Compound  Symmetry  System  Method  Remark  VBM depth below vacuum [eV]
Ba3(BO3)P  P63/mmc, #194  (0001) facet, half a plane of P termination above Ba, from the bulk band edges  HSE  -  4.6
Sr5Al2As6  Pbam, #55  (110) facet, Al termination above As, from the bulk band edges  r2SCAN+rVV10  -  4.4
La2MnGaO6  P21/c, #14  (010) facet, 2 O termination above La, from the bulk band edges  r2SCAN+U  -  4.8
ZnSnAsP  I212121, #24  (001) facet, half a plane of As termination above Sn, from the bulk band edges  HSE  -  5.3
MgCdSn2As4  I-4, #82  (110) facet, CdSnAs2 termination above MgSnAs2, from the bulk band edges  HSE  -  5.4
BaCa2Te3  P-3m1, #164  (10-11) facet, half a plane of Te termination above Ca, Te and Ba, from the bulk band edges  r2SCAN+rVV10  -  4.9
Sr2ZrO4  Pbam, #55  (111) facet, 2 O termination above SrO, from the bulk band edges  HSE  -  5.3
SrLaGaS4  P21/m, #11  (001) facet, Sr termination above S, from the bulk band edges  HSE  -  4.1
La3InS6  P21212, #18  (010) facet, half a plane of In termination above S, from the bulk band edges  HSE  -  6.6
1:2 ordered perovskite barium calcium niobate  -  (01-12) facet, half a plane of O termination above BaNb, from the bulk band edges  HSE  -  6.2
La3Si6N11  P4bm, #100  (111) facet, La termination above 2 N, from the bulk band edges  HSE  -  4.1
La3CrN5  I4/mcm, #140  (100) facet, La termination above 2 N, from the bulk band edges  HSE  The ionisation energy lies outside the usual range, so it may be wrong  2.0
PdSeO3  P21/m  (001) surface, ending in Se over 2 O, from the bulk band edges  HSE  -  6.4
Mg6Se5S  C2/m  (111) surface, ending in Mg2Se2 over Mg2SeS, from the bulk band edges  HSE  -  5.7
Sc2V4O9  P2/c, #13  (010) facet, 3 O termination above 4 O, from the bulk band edges  HSE  -  6.1
La3BiO7  Cmcm  (001) surface, ending in La2O3 over 2 O, from the bulk band edges  r²SCAN  -  4.2
RuIrF6  R-3, #148  (0001) facet, half a plane of Ir termination above 3 F, from the bulk band edges  r²SCAN  -  7.2
β-CrPO4  Cmcm  (001) surface, ending in half a plane of Cr over O, from the bulk band edges  r2SCAN+U  -  5.9
Ba2SnS3F2  Pnma, #62  (011) facet, Ba termination above S, from the bulk band edges  r²SCAN  -  5.2
Mg2B2O5  P-1  (10-1) surface, ending in O over Mg, from the bulk band edges  r²SCAN  -  6.6
NdNiB5O10  P21/c, #14  (10-1) facet, O termination above B (out of BO), half a plane of O, O (out of BO) and O, from the bulk band edges  r2SCAN+U  4f levels left out  7.8
YAl3C3  P63/mmc, #194  (0001) facet, half a plane of Y termination above C, from the bulk band edges  HSE  -  1.9
CdAs2  I4122  (110) surface, ending in half a plane of Cd over 2 As, from the bulk band edges  HSE  -  4.5
dimagnesium silicate  P-3m1, #164  (0001) facet, half a plane of Mg termination above O, from the bulk band edges  HSE  -  5.3